W2B (I4/mcm), (312) surface by r2SCAN meta-GGA → WF 4.6 eV
Fe2Rh5Ge (Pbam), (201) surface by r2SCAN meta-GGA → WF 4.8 eV
Sr2In7 (P-3m1), (0001) surface by r2SCAN meta-GGA → WF 3.2 eV
MnMo<sub>2</sub>B<sub>2</sub> (P4/mbm), (210) surface plane by r2SCAN meta-GGA → WF 4.6 eV
Ir<sub>3</sub>Sm<sub>2</sub>Ge<sub>5</sub> (Ibam), (101) surface plane by r2SCAN meta-GGA → WF 4.2 eV
NiSc<sub>2</sub>Si (P2<sub>1</sub>/m), (012) surface plane, no spin by r2SCAN meta-GGA → WF 3.4 eV
cementite (triiron carbide), (121) surface plane by r2SCAN meta-GGA → WF 4.4 eV
GaNiHf<sub>4</sub> (P4/mcc), (100) surface plane by r2SCAN meta-GGA → WF 4.2 eV
Pd<sub>2</sub>La<sub>3</sub>Ge<sub>2</sub> (Immm), (001) surface plane by r2SCAN meta-GGA → WF 2.5 eV
Al<sub>2</sub>Ru<sub>3</sub>Si (Cmmm), (010) surface plane by r2SCAN meta-GGA → WF 4.7 eV
Ir<sub>2</sub>Fe<sub>3</sub> (C2/m), (001) surface plane by r2SCAN meta-GGA → WF 4.3 eV
RuTiSr<sub>2</sub>O<sub>6</sub> (P4/mmm), (113) surface plane by r2SCAN meta-GGA → WF 4.5 eV